Crystal & Space group & System & Theory & Volume [Å³/atom] \\
\hline
cubic manganese iron platinum nitride (MnFe$_6$PtN$_2$) & Fm$\bar{3}$m & - & r2SCAN & 11 \\
CsLi2Cl3 & Immm & - & r2SCAN & 24 \\
BaGaON & P21 & no spin & r2SCAN & 17 \\
KMn4Ru2Te2 & I4/mmm & - & r2SCAN & 21 \\